Computed values

## tetragonal P1 Pt1 Rh4 Sc1 (#123)
r2SCAN, for the best-conducting or the mean polarisation results
E_pl of the lowest plasmon mode (best-conducting or average polarization): 20.76 eV

## rhombohedral C6 I1 Li2 (#160)
r2SCAN+rVV10, for the best-conducting or the mean polarisation results
E_pl of the lowest plasmon mode (best-conducting or average polarization): 2.45 eV

## δ-TaN
r2SCAN, for the best-conducting or the mean polarisation results
E_pl of the lowest plasmon mode (best-conducting or average polarization): 17.70 eV

## tetragonal As1 N1 Th1 (#129)
r2SCAN+rVV10, for the best-conducting or the mean polarisation results
E_pl of the lowest plasmon mode (best-conducting or average polarization): 14.97 eV

## BaPd2Al2 (I4/mmm)
r2SCAN, for the best-conducting or the mean polarisation results
remark: above a zero of ε1 at 5.83 eV that is too damped to count
E_pl of the lowest plasmon mode (best-conducting or average polarization): 10.32 eV

## orthorhombic Hg1 In1 Mg1 (#51)
r2SCAN, for the best-conducting or the mean polarisation results
E_pl of the lowest plasmon mode (best-conducting or average polarization): 10.11 eV

## orthorhombic Cd3 Hg2 Mg1 Zn2 (#38)
r2SCAN, for the best-conducting or the mean polarisation results
E_pl of the lowest plasmon mode (best-conducting or average polarization): 8.50 eV

## orthorhombic Sn2 Zr1 (#70)
r2SCAN+rVV10, for the best-conducting or the mean polarisation results
E_pl of the lowest plasmon mode (best-conducting or average polarization): 15.58 eV

## tetragonal F2 O2 Re1 (#123)
r2SCAN+rVV10, for the best-conducting or the mean polarisation results
E_pl of the lowest plasmon mode (best-conducting or average polarization): 2.14 eV

## BaBi2Sb (P4/mmm), wavelength: 532, thickness: 10
PBEsol, for the best-conducting or the mean polarisation results
E_pl of the lowest plasmon mode (best-conducting or average polarization): 10.76 eV

## hexagonal Pd₂Si, wavelength: 633, thickness: 10
r2SCAN, for the best-conducting or the mean polarisation results
E_pl of the lowest plasmon mode (best-conducting or average polarization): 16.39 eV

## cubic Cd1 Mg2 Pt1 (#225)
r2SCAN, for the best-conducting or the mean polarisation results
E_pl of the lowest plasmon mode (best-conducting or average polarization): 13.15 eV

## RhO2 (P42/mnm), wavelength: 633, thickness: 200
PBEsol, for the best-conducting or the mean polarisation results
remark: above a zero of ε1 at 1.18 eV that is too damped to count
E_pl of the lowest plasmon mode (best-conducting or average polarization): 9.27 eV

## monoclinic P4 Ti1 W3 (#6)
r2SCAN, for the best-conducting or the mean polarisation results
E_pl of the lowest plasmon mode (best-conducting or average polarization): 22.60 eV

## LiZrPt2 (P4/mmm)
r2SCAN, for the best-conducting or the mean polarisation results
remark: above a zero of ε1 at 1.22 eV that is too damped to count
E_pl of the lowest plasmon mode (best-conducting or average polarization): 11.38 eV

## CsAu3 (R-3m), wavelength: 633, thickness: 10
PBEsol, for the best-conducting or the mean polarisation results
remark: above a zero of ε1 at 4.23 eV that is too damped to count
E_pl of the lowest plasmon mode (best-conducting or average polarization): 17.15 eV